Computed values

According to GGA-PBE, TaWGe2Si2 in C2/m (remark: doubtful: it includes the strain energy of another functional's geometry) has an E_f of -0.17 eV/atom.
According to GGA-PBE, AgCuAu2Sn2 in Cmcm has an average volume per atom of 19.9 A^3/atom.
At the PET-OMat-S (machine-learned potential) level, ordered Hf₀.₅Zr₀.₅S₂ in #11 shows a softest optical mode frequency at q = 0 (negative if unstable) of 57.01 cm^-1.
At the GGA-PBEsol level, CuO₃Pb₂ in #71 shows an E_f of -0.86 eV/atom.
According to GGA-PBE, MgCuZn4O6 in P3m1 (-3% biaxial strain in the (0001) plane) has a largest local magnetic moment (spin contribution) of 0.322 μB, a strain-induced change in total energy of 15.02 meV per atom and a mean in-plane stress (negative in compression) of -6.424 GPa.
According to GGA-PBEsol, In3PSb2 in Imm2 (-1.5% uniaxial strain along [100]) has a distance from antimony to the furthest atom in its first coordination sphere of 2.821 Å and a ⟨ε⊥⟩ of 0.415 %.
According to MACE-MPA-0 (machine-learned potential), Ga6PAs5 in P3m1 has a GH of 34.43 GPa, a Young's modulus (Voigt–Reuss–Hill average) of 88.74 GPa, a C11 of 117.2 GPa, a C12 of 51.70 GPa, a C13 of 35.81 GPa and a C33 of 150.4 GPa.
At the PET-OMat-S (machine-learned potential) level, Hf₂MoN₄Zr in #99 (remark: without LO-TO splitting) shows a highest optical phonon frequency at Γ of 625 cm^-1.
At the GGA-PBEsol level, LiPbPd₂ in #225 shows a near-Fermi-level density of states (DOS, window half-width ≈ 0.2 eV) of 0.424 states/eV per atom, a ⟨vF⟩ of 7.928 10⁵ m/s, a C11 of 104.6 GPa, a C12 of 111.7 GPa and a C44 of 44.51 GPa.
According to GGA-PBEsol, ordered Nb₀.₅Ta₀.₅C in #123 has a C13 of 132.1 GPa, a C33 of 740.2 GPa, a C44 of 178.0 GPa, a Poisson's ratio νH in the Hill approximation of 0.223, a polycrystalline longitudinal sound velocity of 7.514 km/s and a vt (polycrystal) of 4.486 km/s.
According to GGA-PBE, Ge₄SSe₂Te in #6 ((001) in-plane biaxial strain of -1.5%, no out-of-plane cell relaxation) has a calculated minimum direct band gap of 0.730 eV.
At the r²SCAN level, AgCu₂Ge in #6 shows a near-Fermi-level density of states (DOS, window half-width ≈ 0.2 eV) of 0.257 states/eV per atom.
According to LAK, a sheet of TiSn2S6 has a calculated energy band gap of 1.15 eV.
According to GGA-PBE, Al₃As₂P in #44 (external pressure of 1.5 GPa) has a distance from phosphorus to the furthest atom in its first coordination sphere of 2.394 Å and a relative volume change of -1.970 %.
At the GGA-PBEsol level, AlCCrTi in #156 (under uniaxial strain of +3% in the [0001] direction) shows a ⟨ε⊥⟩ of -0.615 %.
At the PET-OMat-S (machine-learned potential) level, Rh₂TiW in #123 shows a GH of 81.94 GPa, a Young's modulus (Voigt–Reuss–Hill average) of 219.6 GPa, a C11 of 415.7 GPa, a C12 of 108.3 GPa, a C13 of 164.6 GPa and a C33 of 348.1 GPa.
At the PBE+D3 level, CaHg₂Sb₂ in #139 (external pressure of 4 GPa) shows an average volume per atom of 26.5 A^3/atom.
According to PBE+D3, AuSSbSe in #160 has an E_f of -0.05 eV/atom.
According to GGA-PBE, Al₆As₅P in #6 (remark: doubtful: it includes the strain energy of another functional's geometry) has an E_f of -0.52 eV/atom.
At the MACE-MPA-0 (machine-learned potential) level, InNdSr₂ in #225 shows an average volume per atom of 36.6 A^3/atom.
According to rigid-ion Morse (force field), BaO₆SrZr₂ in #38 (relaxed from orthorhombic Amm2) (remark: doubtful) has a softest optical mode frequency at q = 0 (negative if unstable) of 75.84 cm^-1.
At the r²SCAN level, Cs₃CuF₅ in #127 (under uniaxial strain of +3% in the [110] direction, other dimensions fixed) shows a magnetic moment per atom of 0.11 μB/atom.
According to r²SCAN, TaTiW₂ in #35 has an average volume per atom of 16.6 A^3/atom.
At the HSE level, BaCaTi2O6 in P4/mmm (+3.6% shear strain between [110] and [001]) shows a calculated minimum direct band gap of 3.560 eV.